First-principles data

amorphous SiO$_2$ with a surface OH density of 4.1 nm⁻², band of the twist of CH2 bonded to C and N (mixed with the rock of CH3 bonded to C; the lower in wavenumber of 2 such; one mode per cell) at the reacting site before the step O-H* + (O)2Hf(NEtMe)2* → (O)3Hf(NEtMe)* + HNEtMe (earlier: Hf(NEtMe)4 binds at O-H and loses NEtMe as HNEtMe, then the grafted group loses NEtMe as HNEtMe to another O-H), simulation cell of 1.5 nm²; PBEsol (remark: such values missed their lab check in r2SCAN+rVV10; one small patch, and a learned potential made the glass); ω$_{harm}$: 1229 cm-1